| Compound | Symmetry | Case | Functional | Remark | Result |
|---|---|---|---|---|---|
| CoAuF6 | - | neutral Au vacancy defect in a sheet, supercell size: 32 atoms, reference: pure elements | r²SCAN+rVV10 | doubtful: it includes the strain energy of another functional's geometry | defect formation enthalpy ΔH_f 3.67 eV |
| Zn6MgO7 | Cm, no. 8 | neutral Zn vacancy defect (site 4 of 6), supercell size: 28 atoms, reference: pure elements | BEEF-vdW | doubtful: it includes the strain energy of another functional's geometry | defect formation enthalpy ΔH_f 5.42 eV |
| Ti3Fe3As2P | P-6 | - | optB88-vdW | - | electronic DOS in a window of about ±0.4 eV centered on the Fermi energy 0.802 states/eV per atom |
| Hf2ZrCr2N5 | R-3m | neutral N interstitial, 40-atom cell | PBEsol+DMFT | - | largest long-lived d-shell local moment in the paramagnetic state 2.761 μ_B; max. instantaneous d moment 3.022 μ_B |
| Mg4STe3 | Pmn2_1, no. 31 | - | r²SCAN+D3(BJ)-ATM | - | computed maximum gap around the Fermi energy 3.093 eV; computed E_gap (HOMO-LUMO) 3.093 eV |
| Sr4As2Te | I41/amd | Sn substituting for As, 1 in 8 | r2SCAN | doubtful | substitutional energy 2.71 eV |
| HgSnSe | P3m1 | (11-20) surface, 10.3 Å film | TASK | - | ionisation energy 4.71 eV |
| Ga4Co5Ge | P4/mmm, no. 123 | (101) surface plane, t_film = 11.1 Å | MACE-MPA-0 (machine-learned potential) | - | surface energy per unit area 1.92 J/m2 |
| CsHSe | - | (100)-oriented slab, slab thickness of about 10 Å, indexed in the ordered cell, Cs atoms nearest the surface replaced with Na | PBEsol | - | thickness d from the bottommost to the topmost atom 6.218 Å; nearest-neighbour distance from a substitution site to the rest of the slab 2.823 Å |
| In2CuPd3 | P4/mmm, no. 123 | - | rev-vdW-DF2 | doubtful: it includes the strain energy of another functional's geometry | formation energy -0.38 eV per atom |
| Zn2HgCdS3Se | Cm, no. 8 | - | MACE-MPA-0 (machine-learned potential) | - | G_VRH 20.37 GPa; Hill-averaged Young's modulus 54.39 GPa; highest zone-center phonon frequency of the computed cell 285.7 cm-1; mixing energy relative to Hg2Zn2S3Se and Cd2Zn2S3Se in the Cm structure -1.185 meV per atom; Poisson's ratio (Voigt–Reuss–Hill average) 0.335; longitudinal sound velocity v_l (polycrystalline) 3.934 km s⁻¹ |
| Al2CoRh | Fm-3m, no. 225 | Ru replacing Co, substitution level 1/8 | HSE06 | - | electronic DOS in a window of about ±0.4 eV centered on the Fermi energy 0.173 states/eV per atom |